Relaxed structures from a DFT study of one impact of a neutral 25 eV Kr atom on amorphous SiO2 with 1.4 free OH per nm²; incident along the normal, on a line that passes 0.34 Å from O 0.6 Å below the top and 1.46 Å from Si 1.2 Å below the top

They can include metastable forms, forms that only their symmetry keeps from distorting, and reference structures, such as a clean host or a free molecule. Many lattices were held, and may come from another functional. Learned potentials proposed many of the starting structures, and made any amorphous part.

A slab after an impact (16 H, 1 Kr, 116 O and 58 Si atoms), relaxed in r2SCAN with the first 38 atoms held:
191
Lattice="11.8639 12.0409 0 -12.2324 12.0409 0 0 0 24" pbc="T T F"
H -5.553 8.504 2
H 6.495 8.504 2
H 1.397 2.37 2.221
H -0.609 11.547 2.235
H 1.212 14.411 2.221
H -6.341 16.294 2.189
H 5.707 16.294 2.189
H -0.793 23.588 2.235
O 0.269 11.59 2.618
O 0.085 23.631 2.618
O 0.771 2.226 2.933
O 0.587 14.267 2.933
O -4.071 15.686 3.092
O 7.977 15.686 3.092
H -1.415 4.226 3.212
H -1.599 16.267 3.212
Si -5.477 8.685 3.449
Si 6.571 8.685 3.449
Si -5.627 15.999 3.436
Si 6.421 15.999 3.436
O -4.856 10.182 3.744
O 7.192 10.182 3.744
Si -11.461 12.805 3.654
Si 0.587 12.805 3.654
H 2.94 4.14 3.884
H 2.756 16.181 3.884
Si -2.604 3.98 4.027
Si -2.789 16.021 4.027
O -4.499 7.546 4.092
O -6.972 8.57 4.086
O 5.076 8.57 4.086
O -6.291 14.709 4.147
O 5.757 14.709 4.147
O -4.683 19.587 4.092
O -9.996 12.446 4.21
O 2.052 12.446 4.21
O -5.744 17.223 4.481
O 6.304 17.223 4.481
O -3.1 12.048 4.644
O 8.845 12.143 4.634
O -0.427 0.761 4.692
O -2.982 5.374 4.824
O -0.545 12.858 4.759
O -2.517 14.646 4.841
O -3.168 17.41 4.829
O -2.325 2.632 4.865
Si -4.39 6.188 5.015
O 3.884 10.837 4.98
Si 7.877 10.897 5.044
Si -4.574 18.229 5.012
O -8.253 10.766 5.056
Si -4.155 10.869 5.052
Si -2.044 13.151 5.224
Si 9.976 13.165 5.217
Si 2.865 4.344 5.35
Si -7.823 9.242 5.305
Si 4.232 9.302 5.287
Si 2.684 16.336 5.347
Si 3.076 12.161 5.443
O 2.84 5.947 5.495
Si -9.016 12.131 5.462
O 2.517 17.92 5.514
O 2.823 8.524 5.573
Si -6.986 14.605 5.618
Si 5.095 14.658 5.632
O 2.649 20.488 5.587
O -7.859 13.248 5.687
O 4.208 13.301 5.729
O -3.307 9.776 5.94
O 8.8 9.831 5.893
O 6.666 11.449 6.01
O -5.368 11.472 5.992
O -7.989 15.815 5.975
O 4.11 15.89 5.967
O 1.648 3.68 6.23
O 1.524 15.55 6.202
Si 2.625 7.192 6.477
Si 2.43 19.172 6.502
O -4.597 6.442 6.6
O -6.867 9.095 6.622
O -4.785 18.495 6.594
O 5.126 9.229 6.655
O -5.803 14.782 6.707
O 6.322 14.918 6.657
O 2.226 11.94 6.82
O -9.923 12.023 6.814
O -1.81 13.103 6.814
O 10.252 13.104 6.802
O 1.169 7.026 7.2
O 0.976 19.068 7.233
O -2.922 3.3 7.427
O -3.161 15.315 7.393
Si 8.974 9.671 7.514
O 3.771 7.245 7.64
Si -3.163 9.638 7.562
Si -5.185 11.716 7.598
Si 6.879 11.738 7.603
O 7.777 13.067 7.622
O 3.622 19.168 7.63
O -4.213 13 7.664
Si -4.578 14.585 7.715
Si 7.493 14.657 7.711
Si 1.263 3.431 7.808
Si -1.889 14.359 7.826
O -0.529 15.222 7.836
Si 1.08 15.428 7.773
Si -1.694 2.289 7.857
O -0.334 3.155 7.942
O -3.217 8.1 8.043
Si -7.201 8.328 8.023
Si 4.835 8.411 8.037
O -3.393 20.175 8.006
O -1.851 22.328 8.019
Si -4.425 7.006 8.113
O -1.819 10.35 8.105
Si -4.613 19.096 8.092
O -4.481 10.373 8.167
O 7.718 10.47 8.165
Si -10.32 12.497 8.323
Si 1.737 12.455 8.292
O 2.034 2.099 8.395
O 1.807 14.094 8.397
O 1.634 4.828 8.608
O -5.828 7.695 8.597
O 6.216 7.751 8.569
O 0.182 12.055 8.599
O 5.667 12.115 8.639
O -6.384 12.159 8.619
O 1.436 16.832 8.572
Si 1.058 6.37 8.696
O -11.863 12.101 8.694
Si 0.87 18.378 8.71
O -7.862 9.424 9.022
O 4.195 9.431 9.117
O -4.009 5.89 9.215
Si -0.825 10.947 9.243
O 9.752 13.625 9.243
O -4.959 15.031 9.205
O 7.085 15.053 9.206
O -4.228 17.982 9.209
Si -0.986 22.961 9.246
O -2.231 13.735 9.271
O -0.424 6.297 9.359
O -9.332 11.722 9.364
O 2.705 11.729 9.381
O -0.617 18.31 9.363
O 1.824 7.488 9.64
O 1.65 19.484 9.651
O 0.12 9.743 9.759
O -0.026 21.774 9.776
Si -8.508 10.495 10.068
Si 3.519 10.52 10.115
O -4.405 11.885 10.289
Si 5.981 12.245 10.278
Si -6.042 12.252 10.251
Si -2.967 12.731 10.336
Si 9.037 12.657 10.347
O 10.192 11.476 10.412
O -1.779 11.592 10.443
O 7.59 11.82 10.359
Si 1.116 8.701 10.504
Si 0.957 20.708 10.509
Si -3.834 5.75 10.844
O -7.225 11.25 10.838
Si -4.768 14.789 10.798
Si 7.283 14.782 10.795
Si -4.045 17.812 10.831
O 4.794 11.268 10.892
Si -0.688 6.424 10.981
O -9.601 9.608 10.973
O 2.393 9.654 10.999
O -6.053 13.722 11.016
O 5.982 13.733 11.007
Si -0.885 18.456 10.983
O -2.281 6.168 11.203
O -2.487 18.204 11.195
O 8.564 13.896 11.347
O -4.544 16.318 11.342
Kr 3.926 4.972 11.442
O 0.032 7.863 11.447
O -3.471 13.93 11.364
O 7.519 16.303 11.356
O -0.154 19.881 11.44
O -4.825 6.755 11.64
H 7.346 7.708 11.593
O -5.036 18.794 11.654
O 0.047 5.246 11.82
H -4.527 7.665 11.776
O -0.098 17.324 11.837
H -0.523 16.46 11.929
H 0.937 5.428 12.154
